First-principles data

GW (G0W0@r2SCAN) predicts that C₁₄H₁₆Cl₂N₂O₆ (P1̄, #2) (at 0.5 GPa) has a calculated Eg of 4.06 eV.
SOGGA predicts that NaAuTe₂ (C2/m, #12) (+2% biaxial strain in (001), no Poisson relaxation) has a calculated Eg of 0.00 eV.
HSE06 hybrid DFT predicts that Pd2Sn3 (P-3m1) (on the lattice of Pd2In3) has a calculated Eg of 0.00 eV.
HSE06 hybrid DFT gives YbGa2Al2 (I4/mmm) (remark: 4f levels left out) a calculated Eg of 0.00 eV.
v2-sregTM predicts that Ba₂Cu₂AsSbF₂ (P4mm, #99) (biaxial ε∥ = +2.4%, (001) plane) has a calculated Eg of 0.00 eV.
r2SCANh predicts that RbKS5 (Cm) has a calculated Eg of 2.22 eV.
BEEF-vdW predicts that ScTi₃N₄ (P6₃/mmc, #194) (in the YTi₃N₄ lattice) has a calculated Eg of 0.00 eV.
GAM gives CaAuO₂ (Cmmm, #65) (in the SrAuO₂ lattice) a calculated Eg of 0.00 eV.